MS-PBEl predicts that V substituting for Hf in Ba3Hf2O7 (I4/mmm) (1 in 4) (remark: doubtful) has a cell spin magnetic moment of 1 μ_B.
LDA predicts that the (110) AlPt₂Mg surface (P4/mmm) (slab thickness = 10.2 Å) has a work function φ of 4.7 eV.
SevenNet-l3i5 (machine-learned potential) gives SrSiSO2 (P4/mmm) (remark: doubtful: the cell and its end members may not have kept one structure) an E_mix (ref. SrSiO₃ and SrSiS₃, both Pm3̄m) of 334.2 meV atom⁻¹.
vdW-DF-C09 gives the (0001) Zn₆IrCa₂ surface (P3̄m1) (slab thickness = 11.9 Å) (remark: doubtful: it includes the strain energy of another functional's geometry) a γ_surf of 1.4 J/m2.
MACE-MPA-0 (machine-learned potential) gives KTlInTiCl6 (R3) a formation enthalpy of -1.5 eV atom⁻¹.
optB88-vdW gives Ag₂MgGeS₄ (Pmn2₁) (remark: doubtful: it includes the strain energy of another functional's geometry) a formation enthalpy of -0.7 eV atom⁻¹.
SOGGA gives the (112̄0) LaK₃Br₆ surface (R3̄) (slab thickness = 16.5 Å) an electron affinity (EA) of 2.9 eV.
PET-OMat-S (machine-learned potential) gives a Zr atom occupying a Nb lattice site (site 3 of 3) in PtRu₆Nb₅ (C2/m) (sublattice concentration 1/10) a substitution energy E_sub of -0.7 eV.
PBEsol gives a Ta atom occupying a vanadium lattice site (site 2 of 4) in V₈Nb₃Zr (P3m1) (sublattice concentration 1/24) a substitution energy E_sub of 0.2 eV.
PBEsol gives the (10-10) surface of CaCuBi (P-62m) (18.6 Å film) a γ_surf of 0.7 J/m2.
LDA (VWN) predicts that the (111) In₃Ho surface (Pm3̄m) (slab thickness = 5.3 Å) has a DOS near EF (about ±0.2 eV) of 4.758 states/eV per atom, a spin polarization near the Fermi level of -88.04 % and a maximum spin magnetic moment on a single atom of 3.473 μ_B.
r2SCAN gives an Au atom occupying a Ga lattice site in wurtzite GaN (sublattice concentration 1/18) a cell spin magnetic moment of 2 μ_B and a maximum spin magnetic moment on a single atom of 0.493 μ_B.
r2SCAN gives a (001) film of Ni4S (about 10 Å thick, with Mn for the outermost Ni) a total magnetic moment per atom of 1.0 μB/atom.
r²SCAN+rVV10 predicts that Pb substituting for P (site 2 of 4) in RuSi4P4 (P1) (1 in 16) has a cell spin magnetic moment of 1 μ_B and a maximum spin magnetic moment on a single atom of 0.183 μ_B.
HSE06 gives a (010) film of LaNi2Zn5 (about 7 Å thick (on the ordered crystal's own axes), with Hg for the outermost Zn) a work function φ of 3.8 eV.
HSEsol+SOC gives the (010) surface of MgCdZnTe3 (Imm2) (8.9 Å film) an E_vac − E_VBM of 5.8 eV.
r²SCAN+rVV10 predicts that a (110) film of RuTi (≈9 Å thick, Ti → Al substitution at the outermost Ti sites) has a DOS near EF (about ±0.2 eV) of 0.499 states/eV per atom.
r2SCAN gives BiCe₂Li₆As₃ (Cm) (remark: doubtful: it includes the strain energy of another functional's geometry) an E_mix (ref. Li₃CeAs₂ and Li₃CeBi₂, both P3̄m1) of 23.71 meV atom⁻¹.
r2SCAN predicts that Mn₂MgCl₆ (C2/m) (remark: not the ground state; doubtful) has a direction-averaged hole mass mh (harmonic mean) of 2.726 m_e.
SevenNet-0 (machine-learned potential) predicts that Se substituting for N (next to 3 Nb and 3 Ta) in Ta2Nb3CN4 (P-6m2) (1 in 16) has a substitution energy E_sub of 3.7 eV.
r²SCAN+D4 predicts that Sr₂Ba₂P₂O (I4/mmm) has an electron band mass of 0.27 m_e.
MACE-MPA-0 (machine-learned potential) predicts that SnPd₂Sc₂ (R3̄m) has a lowest zone-centre optic mode frequency (negative when imaginary) of 65.79 cm⁻¹.
SevenNet-l3i5 (machine-learned potential) predicts that a P atom occupying a S lattice site (site 3 of 4) in Zn₈S₄Se₃Te (P3m1) (sublattice concentration 1/12) has a substitution energy E_sub of 1.7 eV.
r2SCAN gives V substituting for Nb (7-fold site) in Nb3B4 (C2/m) (1 in 15) a DOS near EF (about ±0.4 eV) of 0.298 states/eV per atom.